Simulation summary

compound	symmetry	case	functional	remark	result
tetragonal YBaCuFeO<sub>5</sub>	P4mm	-	r2SCAN-L	not the ground state	electronic DOS in a window of about ±0.2 eV centered on the Fermi energy 0.163 states/eV per atom; spin polarization near E<sub>F</sub> -0.02 %; largest single-site spin moment (m<sub>max</sub>) 3.730 Bohr magnetons
cubic RuCo<sub>2</sub>Ga intermetallic	Fm-3m	-	PBEsol	-	electronic DOS in a window of about ±0.2 eV centered on the Fermi energy 0.763 states/eV per atom; average Fermi velocity 3.135 10⁵ m/s; spin polarization near E<sub>F</sub> -25.88 %; modulus of rigidity (Hill average) 68.82 GPa; modulus of elasticity (Hill average) 187.0 GPa; single-crystal elastic constant C11 255.8 GPa
hexagonal lanthanum iridium germanide LaIrGe	P6<sub>3</sub>/mmc	-	LDA	-	electronic DOS in a window of about ±0.2 eV centered on the Fermi energy 0.797 states/eV per atom
PtIn2	Fm-3m	+2.4% biaxial strain in the (111) plane	r2SCAN	-	electronic DOS in a window of about ±0.2 eV centered on the Fermi energy 0.371 states/eV per atom; average Fermi velocity 11.60 10⁵ m/s; average in-plane stress (tensile positive) 3.274 GPa
Zr2CoSi2	C2/m	+1.6% uniaxial strain along [010]	optB86b-vdW	-	electronic DOS in a window of about ±0.2 eV centered on the Fermi energy 0.717 states/eV per atom
tetragonal HfZr<sub>2</sub>Cu intermetallic	P4/mmm	under biaxial strain of +0.8% in the (001) plane	r2SCAN+SOC	-	electronic DOS in a window of about ±0.2 eV centered on the Fermi energy 0.793 states/eV per atom; average Fermi velocity 2.769 10⁵ m/s; strain energy E<sub>s</sub> 1.292 meV/atom; average in-plane stress (tensile positive) 1.043 GPa
cubic La<sub>3</sub>CSb	Pm-3m	-	LDA (VWN)	-	electronic DOS in a window of about ±0.2 eV centered on the Fermi energy 0.766 states/eV per atom
1T-vanadium disulfide	P-3m1	-	LDA	-	electronic DOS in a window of about ±0.2 eV centered on the Fermi energy 0.656 states/eV per atom; average Fermi velocity 3.557 10⁵ m/s; largest single-site spin moment (m<sub>max</sub>) 0.000 Bohr magnetons
hexagonal gold silicide Au<sub>5</sub>Si	P-62m	-	vdW-DF3-opt2	-	electronic DOS in a window of about ±0.2 eV centered on the Fermi energy 0.346 states/eV per atom
trigonal CaScPt<sub>2</sub>Ga<sub>2</sub> intermetallic	P-3m1	-	HSE06	-	electronic DOS in a window of about ±0.2 eV centered on the Fermi energy 0.491 states/eV per atom
T′-La2CuO4	I4/mmm	+2% biaxial strain in the (110) plane	r2SCAN+D4	-	electronic DOS in a window of about ±0.2 eV centered on the Fermi energy 0.108 states/eV per atom; strain energy E<sub>s</sub> 10.15 meV/atom; average in-plane stress (tensile positive) 5.549 GPa
tetragonal neodymium scandium silicide NdScSi	I4/mmm	-	PBEsol+U	-	electronic DOS in a window of about ±0.2 eV centered on the Fermi energy 0.809 states/eV per atom; spin polarization near E<sub>F</sub> 28.72 %; largest single-site spin moment (m<sub>max</sub>) 3.223 Bohr magnetons
trigonal PtAgCu intermetallic	P3m1	-	HSEsol+SOC	-	electronic DOS in a window of about ±0.2 eV centered on the Fermi energy 0.278 states/eV per atom; average Fermi velocity 10.30 10⁵ m/s
cubic palladium silicide PdSi<sub>2</sub>	Fm-3m	-	HSE12+SOC	-	electronic DOS in a window of about ±0.2 eV centered on the Fermi energy 0.232 states/eV per atom; average Fermi velocity 9.177 10⁵ m/s
ZrPd2Ag	I4/mmm	-	AM05	-	electronic DOS in a window of about ±0.2 eV centered on the Fermi energy 0.382 states/eV per atom; average Fermi velocity 5.309 10⁵ m/s
orthorhombic vanadium hafnium niobium carbide VHf<sub>2</sub>NbC<sub>4</sub>	Cmmm	keeping the VTa<sub>2</sub>NbC<sub>4</sub> lattice	HSE06	-	electronic DOS in a window of about ±0.2 eV centered on the Fermi energy 0.289 states/eV per atom
cubic TiNiCuAl intermetallic	F-43m	under biaxial strain of +0.5% in the (001) plane	vdW-DF-C09	-	electronic DOS in a window of about ±0.2 eV centered on the Fermi energy 0.510 states/eV per atom; average Fermi velocity 3.133 10⁵ m/s; strain energy E<sub>s</sub> 0.360 meV/atom; average in-plane stress (tensile positive) 0.870 GPa
rhombohedral germanium phosphide	R-3m	-	LDA (VWN)	-	electronic DOS in a window of about ±0.2 eV centered on the Fermi energy 0.082 states/eV per atom
rhombohedral mercuric oxide	R3m	keeping the CdO lattice	PBEsol	-	electronic DOS in a window of about ±0.2 eV centered on the Fermi energy 0.114 states/eV per atom
monoclinic ordered Y<sub>2</sub>As<sub>0.5</sub>Sb<sub>0.5</sub>Bi	P2/m	keeping the Sc<sub>4</sub>AsSbBi<sub>2</sub> lattice	LDA	-	electronic DOS in a window of about ±0.2 eV centered on the Fermi energy 0.158 states/eV per atom
orthorhombic RhPt<sub>2</sub> intermetallic	Immm	-	PBEsol	-	electronic DOS in a window of about ±0.2 eV centered on the Fermi energy 1.865 states/eV per atom; average Fermi velocity 3.660 10⁵ m/s
tetragonal LaRh<sub>2</sub>Si<sub>2</sub>N	I4/mmm	under biaxial strain of +4.5% in the (100) plane, other dimensions fixed	r2SCAN+SOC	-	electronic DOS in a window of about ±0.2 eV centered on the Fermi energy 0.375 states/eV per atom; strain energy E<sub>s</sub> 75.00 meV/atom; average in-plane stress (tensile positive) 15.13 GPa
hexagonal Ti<sub>5</sub>Nb intermetallic	P-62m	-	optB88-vdW	-	electronic DOS in a window of about ±0.2 eV centered on the Fermi energy 1.588 states/eV per atom
D019 WCo<sub>3</sub>	P6<sub>3</sub>/mmc	-3% axial strain along [0001] at fixed cross-section	BEEF-vdW	-	electronic DOS in a window of about ±0.2 eV centered on the Fermi energy 0.604 states/eV per atom; spin polarization near E<sub>F</sub> -29.11 %; largest single-site spin moment (m<sub>max</sub>) 0.379 Bohr magnetons; strain energy E<sub>s</sub> 18.92 meV/atom; stress along the uniaxial loading direction (positive for tension) -17.36 GPa
Sc2HfCu	P4/mmm	+0.5% uniaxial strain along [001]	HSE06	-	electronic DOS in a window of about ±0.2 eV centered on the Fermi energy 0.901 states/eV per atom; average Fermi velocity 3.023 10⁵ m/s; strain energy E<sub>s</sub> 0.223 meV/atom; stress along the uniaxial loading direction (positive for tension) 0.522 GPa
tetragonal Ta<sub>3</sub>Ti<sub>5</sub> intermetallic	P4/mmm	-	AM05	doubtful: it relaxed to a cell whose proportions differ from the given one's by over 8%	electronic DOS in a window of about ±0.2 eV centered on the Fermi energy 1.953 states/eV per atom
hexagonal Mo<sub>4</sub>AlSiN<sub>2</sub>	P-6m2	keeping the Ti<sub>4</sub>AlSiN<sub>2</sub> lattice	LDA	-	electronic DOS in a window of about ±0.2 eV centered on the Fermi energy 0.973 states/eV per atom
tetragonal Pd<sub>2</sub>CuAl<sub>3</sub> intermetallic	P4/mmm	-	r2SCAN+rVV10	-	electronic DOS in a window of about ±0.2 eV centered on the Fermi energy 0.254 states/eV per atom
tetragonal VPd<sub>5</sub>Zn intermetallic	P4/mmm	-	r2SCAN	-	electronic DOS in a window of about ±0.2 eV centered on the Fermi energy 0.361 states/eV per atom
η-AuSn<sub>4</sub>	Ccce	uniaxial [001] strain of -0.8%	r2SCAN+SOC	-	electronic DOS in a window of about ±0.2 eV centered on the Fermi energy 0.411 states/eV per atom; strain energy E<sub>s</sub> 0.369 meV/atom; stress along the uniaxial loading direction (positive for tension) -0.588 GPa
trigonal HfSnSe<sub>2</sub>Te<sub>2</sub>	P-3m1	uniaxial [0001] strain of -1.2%	rev-vdW-DF2	-	electronic DOS in a window of about ±0.2 eV centered on the Fermi energy 0.176 states/eV per atom; strain energy E<sub>s</sub> 0.493 meV/atom; stress along the uniaxial loading direction (positive for tension) -0.375 GPa
Cu3CeBi2	P-3m1	-	HISS	-	electronic DOS in a window of about ±0.2 eV centered on the Fermi energy 0.688 states/eV per atom; spin polarization near E<sub>F</sub> 87.54 %; largest single-site spin moment (m<sub>max</sub>) 1.195 Bohr magnetons